At the r²SCAN level, orthorhombic NbSr2O3N (Cmcm) shows a mean Bader effective charge Q_B of Sr of 1.58 e, a mean Bader effective charge Q_B of Nb of 2.67 e, a mean Bader effective charge Q_B of O of -1.40 e and a mean Bader effective charge Q_B of N of -1.63 e.

According to r²SCAN, tetragonal Ag3La2Sr (P4/mmm) has a mean Bader effective charge Q_B of Sr of 1.28 e, a mean Bader effective charge Q_B of La of 1.33 e and a mean Bader effective charge Q_B of Ag of -1.32 e.

At the r2SCAN+rVV10 level, orthorhombic SnIn4S7 (Pmn2_1) shows a mean Bader effective charge Q_B of In of 1.33 e, a mean Bader effective charge Q_B of Sn of 1.14 e and a mean Bader effective charge Q_B of S of -0.92 e.

At the r²SCAN level, orthorhombic Pt3Pd2V3 (Immm) shows a mean Bader effective charge Q_B of V of 1.23 e, a mean Bader effective charge Q_B of Pd of -0.36 e and a mean Bader effective charge Q_B of Pt of -0.99 e.

According to r²SCAN, cubic AuAgYLa (F-43m) has a mean Bader effective charge Q_B of La of 1.43 e, a mean Bader effective charge Q_B of Y of 1.64 e, a mean Bader effective charge Q_B of Ag of -1.26 e and a mean Bader effective charge Q_B of Au of -1.80 e.

According to r²SCAN, cubic GaCuRhNb (F-43m) has a mean Bader effective charge Q_B of Nb of 1.24 e, a mean Bader effective charge Q_B of Rh of -1.16 e, a mean Bader effective charge Q_B of Cu of -0.23 e and a mean Bader effective charge Q_B of Ga of 0.14 e.

According to r2SCAN+U, monoclinic WVSr2O6 (C2/m) has a mean Bader effective charge Q_B of Sr of 1.63 e, a mean Bader effective charge Q_B of V of 1.95 e, a mean Bader effective charge Q_B of W of 2.84 e and a mean Bader effective charge Q_B of O of -1.34 e.

At the r²SCAN level, hexagonal Be4Ni2Si (P6_3mc) shows a mean Bader effective charge Q_B of Ni of -1.71 e, a mean Bader effective charge Q_B of Be of 1.52 e and a mean Bader effective charge Q_B of Si of -0.52 e.

According to r2SCAN+U+rVV10, RbV4Cl11 (Pmma) has a mean Bader effective charge Q_B of Rb of 0.90 e, a mean Bader effective charge Q_B of V of 1.62 e and a mean Bader effective charge Q_B of Cl of -0.67 e.

At the r²SCAN level, orthorhombic FeNbB4 (Pbam) shows a mean Bader effective charge Q_B of Nb of 1.65 e, a mean Bader effective charge Q_B of Fe of 0.43 e and a mean Bader effective charge Q_B of B of -0.52 e.

According to r²SCAN, orthorhombic Zn5Ag7La (Imm2) has a mean Bader effective charge Q_B of La of 1.55 e, a mean Bader effective charge Q_B of Ag of -0.27 e and a mean Bader effective charge Q_B of Zn of 0.07 e.

At the r²SCAN level, Ca2Cu4Zn3Ga (P-4m2) shows a mean Bader effective charge Q_B of Ca of 1.42 e, a mean Bader effective charge Q_B of Cu of -0.52 e, a mean Bader effective charge Q_B of Zn of -0.20 e and a mean Bader effective charge Q_B of Ga of -0.17 e.

At the r²SCAN level, monoclinic In7Cu10 (C2/m) shows a mean Bader effective charge Q_B of Cu of -0.21 e and a mean Bader effective charge Q_B of In of 0.30 e.

At the r²SCAN level, RbMgInO3 (Cmcm) shows a mean Bader effective charge Q_B of Rb of 0.80 e, a mean Bader effective charge Q_B of Mg of 1.75 e, a mean Bader effective charge Q_B of In of 1.84 e and a mean Bader effective charge Q_B of O of -1.46 e.

According to r2SCAN+rVV10, SrBi5O9 (P1) has a mean Bader effective charge Q_B of Sr of 1.64 e, a mean Bader effective charge Q_B of Bi of 1.92 e and a mean Bader effective charge Q_B of O of -1.25 e.

According to r²SCAN, AgNb(PO4)2 (C2/m) has a mean Bader effective charge Q_B of Ag of 0.74 e, a mean Bader effective charge Q_B of Nb of 3.02 e, a mean Bader effective charge Q_B of P of 3.90 e and a mean Bader effective charge Q_B of O of -1.44 e.